DFT results

HSE06 run on zinc oxide (ZnO), substitutional Cu on the Zn site next to substitutional In on the Zn site (CuZn–InZn), charge +1, spin 1/2, about C1 symmetry, nucleus: In with 4 O at 2.03 to 2.06 Å, part of the defect, 3.39 Å from the atom with the most spin (remark: rough, as it's sensitive to the k-mesh; the isotropic part lacks core polarization) finished: principal ¹¹⁵In hyperfine value (smallest in size) = -0.76 MHz, principal ¹¹⁵In hyperfine value (middle in size) = -1.77 MHz, principal ¹¹⁵In hyperfine value (largest in size) = -2.15 MHz
HSE06 run on c-indium oxide, substitutional Mg on the In site next to substitutional N on the O site (MgIn–NO), charge +1, spin 1/2, on the In site with 6 O at a mean 2.19 Å, about C1 symmetry, nucleus: In with 5 O at 2.08 to 2.20 Å, 3.06 Å from the atom with the most spin (remark: the isotropic part lacks core polarization) finished: principal ¹¹⁵In hyperfine value (smallest in size) = -19.6 MHz, principal ¹¹⁵In hyperfine value (middle in size) = -23.4 MHz, principal ¹¹⁵In hyperfine value (largest in size) = -24.0 MHz